aqueous cleavage of the Si-O bond of Si(OH)2-O in the ring Si(OH)2O(Si(OH)2O)2 (a cluster model of strained SiO2) by water (helped by H3PO4), 1 M etchant, 3 more waters treated explicitly, associative channel / r2SCAN-D4/SMD//B3LYP-D4 (remark: this method missed its lab check) / Gibbs energy of the reactant complex relative to the separated reactants (25 °C): -7.3 kJ/mol / Gibbs energy of the product complex relative to the separated reactants (25 °C): 7.9 kJ/mol
initially bare 4H-SiC(11-20), after adsorbing 11.2 H per nm², 1.07 nm² cell / r2SCAN+rVV10 (remark: from a provisional projection) / mean ICOHP of the intact back bonds to Si before the modification (surface C bonded to 1 H of the added atoms): -8.58 eV / mean ICOHP of the intact back bonds to Si after the modification (surface C bonded to 1 H of the added atoms): -7.22 eV
NH₂- and H-passivated Si(100)-2×1 (one of each per dimer, NH₂ lining one side of the row and H the other), C atom (in C4F6; bonded to F and 2 C, and to Si of the surface; one of 2 alike) of reacted hexafluorobutadiene (turned into C4H4F6N2 (with H4N2 from the slab, on Si)), coverage = 0.85/nm2 / r2SCAN on r2SCAN+rVV10 geometries (remark: other products may be lower) / Bader charge of C (ground state): 0.08 e / Bader charge of C (with the core hole, counting its charge): -0.52 e / adsorbate's gain of Bader electrons with the core hole (which overstates the charge transfer): 0.51 / range of the initial-state C 1s shifts over the like atoms (highest less lowest): 0.17 eV
adlayer of iPr-dad on Al-terminated NiAl(100), 1.49 nm² cell, iPr-dad: 1,4-diisopropyl-1,4-diazabutadiene / RPBE//rev-vdW-DF2 (remark: not checked against measurements; a forced packing, past saturation) / mean adsorption energy per adsorbate (negative if bound) (2.7 per nm²): 0.15 eV
zinc-blende GaP [F-43m], Si on Ga's site next to a vacancy of Ga, charge 0, spin 1, about Cs symmetry, nucleus: P with 1 Si at 2.23 Å and 2 Ga at 2.38 Å, 3.69 Å from the atom with the most spin / HSE06 hybrid DFT / net spin on the atom (in its Voronoi cell): 0.061 electrons / net s spin on the atom (in its PAW sphere): 0.005 electrons / net p spin on the atom (in its PAW sphere): 0.032 electrons / net d spin on the atom (in its PAW sphere): 0.001 electrons
copper [Fm3̄m], (100) cleavage with Cr replacing Cu atoms at the fracture plane, 1 Cr per 4 primitive in-plane unit cells (planar density 3.92 × 10¹⁴ cm⁻²), electrically neutral cell, fracture plane between layers initially 1.79 Å apart / r2SCAN meta-GGA / largest atomic magnetic moment (at a rigid opening of 2.2 Å): 3.48 μB / largest atomic magnetic moment (rigidly separated, far apart): 3.49 μB
elementary step CH₃CH₂OH* → CH₂CH₂OH* + H* on CH₂CHCH₂-covered Rh(111) with 3.0 preadsorbed CH₂CHCH₂ per nm², in-plane cell area 1.01 nm² / optB88-vdW//rev-vdW-DF2 (remark: the same calculation in rev-vdW-DF2 missed its lab check on clean surfaces' barriers; any barrier to entering the layer is left out) / energy of the transition state relative to the gas-phase reactant: 0.32 eV
aluminum nitride, Nᵢ center, total magnetic moment 1 μB for q = 0 and 0 μB for q = -1 / HSE06 hybrid DFT (remark: such energies were too low in their lab check) / vertical emission energy if radiative (electron capture at charge 0): 1.62 eV / vertical photoionization energy (electron release from charge -1): 4.16 eV / vertical emission energy if radiative (hole capture at charge -1): 1.44 eV / vertical photoionization energy (hole release from charge 0): 3.97 eV
α-alumina, Si_Al–Oᵢ pair, charge 0, spin 1/2, about C1 symmetry, nucleus: O with 3 Al at 1.83 to 1.94 Å and 1 O at 1.89 Å, 1.89 Å from the atom with the most spin / DD-PBE0 on HSE06 geometries (remark: this charge is never the stable one) / isotropic ¹⁷O hyperfine coupling a: -69.6 MHz / axial ¹⁷O hyperfine coupling b (A∥ = a + 2b): -81.6 MHz / quadrupole coupling eQVzz/h of ¹⁷O: -4.97 MHz / net spin on the atom (in its Voronoi cell): 0.457 electrons
interstitial O in amorphous InGaZnO4 of low density (4.75 g/cm³), at a site where it rests at charge 0 as a peroxide ion, with O bonded to In at 2.17 Å, In at 2.25 Å, and O bonded to Zn at 2.09 Å, In at 2.16 Å, Fermi level at the conduction band minimum, against ½O2 / HSE06 hybrid DFT (remark: a learned potential made the glass; not checked against measurements, and a related check on crystals missed; one site in one model; includes a lasting rearrangement of the glass) / formation energy (charge -2): -1.68 eV
(101)-oriented alpha-cristobalite SiO₂ with a silanol number of 4.9 OH/nm2 (all single silanols), reaction O-AlMe2* + glycol → O-AlMe(OCH2CH2OH)* + CH4 (co-reactant's ligand exchange; following O-H* + AlMe3 → O-AlMe2* + CH4; the grafted Al is bonded to one O and one OH of the surface), in-plane supercell area of 1.63 nm² / HSE06-D3(BJ)//r2SCAN+rVV10 (remark: not checked against measurements) / reaction energy (from the separated reactants to the separated products): -1.57 eV / reaction energy (from the separated reactants to the separated products, at the best site found): -2.26 eV / reaction energy (from the separated reactants to the adsorbed products, before desorption): -1.70 eV / desorption energy of the gaseous product: 0.14 eV
freestanding (001)-oriented tetragonal Hf₀.₅Zr₀.₅O₂ (P42/nmc) thin film with a thickness of 6 cation layers, indices based on a 3.6 × 3.6 × 5.2 Å unit cell, layered Hf/Zr ordering, 2 adsorbed HF per face, 26 Å² surface cell / r2SCAN+rVV10 (remark: not checked against measurements; the bare film is only metastable; it may have no barrier to the lower form; only metastable) / energy change from the bare film (per HF taken up, negative if favorable): -1.809 eV
nickel disilicide [Fm3̄m], fluorite structure, uniaxial tension along [100], all other stress components relaxed / r2SCAN meta-GGA (remark: not checked against measurements; approximate; only a few wavevectors were tested) / true stress at the first instability (an elastic one): 26.7 GPa / engineering tensile strain at the first instability: 37.7 %
threefold-coordinated Ga atom with one dangling bond and three As neighbours, near the interface between HfO₂ and GaAs(110), 1.0 Å into the GaAs from interface 2, the lower (110) face of GaAs against HfO2, total charge 0, reaction: Ga• + H2O → Ga-OH + H / HSE06 + transition-state theory with a kT/h prefactor (remark: one path at one site in one model; the dangling bond's spin starts on another atom; the released atom ends up bonded, not free; not checked against measurements) / log10 of the zero-point-corrected reverse rate per second (at 125 °C): 2.3 / log10 of the zero-point-corrected reverse rate per second (at 400 °C): 6.9
(110)-oriented InP with a clean surface, etch step SF6(g) → 2 F (each on 1 In) + SF4 (near the surface, with no covalent bond to it) (SF6 breaking its S-F bond), surface area of 1.47 nm² per cell / RPBE//r2SCAN+rVV10 (remark: not checked against measurements; a spin crossing wasn't calculated; its electronic state is in doubt) / reverse barrier: 1.47 eV
Si3N4 [P31c], α-Si3N4-type structure, in shear on (0001) along [11-20], other stresses relaxed / DFT (PBEsol) (remark: the indices depend on the axes' setting, which may be turned 180° about c from the usual one) / true shear stress (at 38.5% shear strain): 41.5 GPa
N diffusion along the coincidence interface of Rh(111) with N-terminated wurtzite AlN(000-1), matched at 4:3 surface cells, rotated by 30°, AlN strained by -0.1% and -0.1% / DFT (PBEsol) (remark: the same calculation in r2SCAN missed its lab check; an idealized interface) / migration barrier of the interstitial N (along [-101]): 1.15 eV / migration barrier of the interstitial N (along [1-21]): 1.15 eV
a single Co adatom on Mo(110) with Sb in a quarter of its top layer / transition-state theory on r2SCAN+rVV10 (remark: not checked against measurements; the adatom is metastable, as it's lower once it enters or rearranges the surface; functionals disagree on its spin; the added element's arrangement is assumed) / rate per path of hopping in the easiest direction (25 °C): 0.025 s⁻¹ / rate per path of hopping in the easiest direction (100 °C): 16 s⁻¹ / rate per path of hopping in the easiest direction (250 °C): 25000 s⁻¹ / rate per path of hopping in the easiest direction (400 °C): 1.5e+06 s⁻¹
gas-phase reaction Hf(N(CH3)2)3Cp + Si(NH2)4 → Hf(N(CH3)2)2(NH2)Cp + Si(NH2)3(N(CH3)2), second reactant: a molecular model of an amino group; surface modeled: silicon nitride / ωB97X-D3(BJ) / transition-state entropy at 298 K and 1 bar (relative to the separated reactants, singlet path, step 1 of 2): -229.3 J/(mol K) / zero-point contribution to the transition-state enthalpy (relative to the separated reactants, singlet path, step 1 of 2): 10.9 kJ/mol
polar o-Hf₀.₅Zr₀.₅O₂ with 3.12% of the cations replaced by Be and 1.56% of the O sites left vacant as compensation, (111) film, +2% biaxial strain, Zr₁₆Hf₁₅BeO₆₃ SQS cell, homogeneous polarization switching via the tetragonal phase / r2SCAN+rVV10 / volume per cation site (at the transition state): 34.02 Å³ / theoretical band gap (at the transition state): 4.4 eV
alpha-GeSe [Pnma], interstitial Ag, with the pure elements as reservoirs / rev-vdW-DF2 with HSE06 band edges (remark: a lower state may be missing; not checked against measurements) / formation energy with Fermi level in mid gap: 1.23 eV / most stable charge with Fermi level in mid gap: 1 e
abstraction Sn(CH₃)₄(g) + OH(g) → Sn(CH₂)(CH₃)₃(g) + H₂O(g) / ωB97X-D3(BJ) / C-H distance (reacting bond in the first reactant): 1.10 Å / C-H Mayer bond order (reacting bond in the first reactant): 0.95 / Hirshfeld charge on the Sn in the first reactant: 0.52 e / Hirshfeld charge on the C at the reaction site in the first reactant: -0.26 e
gaseous FeOCl2, name: dichlorooxoiron / G0W0@ωB97X-D3(BJ)//ωB97X-D3(BJ) (remark: not checked against measurements) / binding energy of occupied level 19 (counted from the highest, with levels of like energy grouped): 16.7 eV / binding energy of occupied level 20 (counted from the highest, with levels of like energy grouped): 25.3 eV / binding energy of occupied level 21 (counted from the highest, with levels of like energy grouped): 29.2 eV / binding energy of occupied level 22 (counted from the highest, with levels of like energy grouped): 30.2 eV
the reaction CHCHCHCHCHO* → CHCHCHCHCO* + H* on Pt(111) / RPBE//rev-vdW-DF2 / activation barrier from the adsorbed reactant: 0.60 eV
amorphous BN with sp² bonding, reaction B-N + HBr → B-Br + H-N of one molecule with one B-N bond, representative scissile bond of 1.48 Å, attacked B center 3-fold coordinated by N, departing N 3-fold by B, angled 105° and 108° from that bond / PBE0-D3(BJ) on r2SCAN+rVV10 geometries (remark: barely checked against measurements; the glass is a bond-switching model; probably about 0.2 eV too low, to judge by coupled cluster on molecules; the highest of 3 saddles) / transition-state energy (relative to the free gas and the empty glass): 2.34 eV / activation barrier (from the molecule's lowest state beside the bond): 2.39 eV
gas-phase ion-pair formation e⁻ + SiMe3(hfac) → SiMe3⁺ + hfac⁻ + e⁻, hfac: hexafluoroacetylacetonato / PBE0-D3(BJ)//ωB97X-D3(BJ) (remark: not checked against measurements) / thermochemical threshold energy at 0 K: 6.66 eV
tungsten [Im3̄m], [010]-oriented step edge on the (100) face, vicinal model: unreconstructed (501), single-height steps, terrace width = 7.9 Å / DFT (PBEsol) (remark: the same calculation in r2SCAN+rVV10 missed its lab check; the unreconstructed terrace may be unstable against steps) / step formation energy per period: -68 meV / step formation energy per length: -21.6 meV/Å
V_O–H pair near the monoclinic HfO₂(001)/amorphous SiO₂ heterointerface, distance from interface 1 into the amorphous SiO₂: 2.0 Å / HSE06 hybrid DFT (remark: one site in one model; includes a wider rearrangement of the stack; not checked against measurements) / passivation reaction energy (negative if exothermic) exchanging atoms with H2 molecules (Fermi level at mid-gap of monoclinic HfO2): -0.48 eV
F_S in free-standing monolayer 2H-MoS₂ under 4% biaxial tensile strain / r2SCAN+rVV10 (remark: such values missed their lab check) / transition level above valence band (+1/0): 0.29 eV / transition level below conduction band (+1/0): 0.59 eV / transition level relative to the vacuum level (+1/0): -5.61 eV
titanium disilicide [Cmcm], vacancy-assisted Fe migration, replacing titanium, paired with a titanium vacancy, with a < c < b / r2SCAN meta-GGA (remark: not checked against measurements) / solute-vacancy binding energy (positive if they attract): 0.08 eV
aqueous conversion of [Ru(HO2)3(H2O)3]⁺ (distorted octahedral, singlet, ligand bound by 3 O, protonated at O ×3) to [Ru(HO2)3(H2O)2]⁺ (trigonal bipyramidal, singlet, ligand bound by 3 O, protonated at O ×3), balanced by liquid water; ligand, in any protonation state: peroxide / r2SCAN-D4/SMD//B3LYP-D4 with no outer waters (remark: not checked against measurements; a structure keeps a stray imaginary mode) / standard Gibbs energy change at 25 °C: 4.4 kJ/mol
RuSi [Pm-3m], La on Si's site / PBEsol on r2SCAN geometries (remark: not checked against measurements) / solution energy (against bulk La and bulk Si): 3.21 eV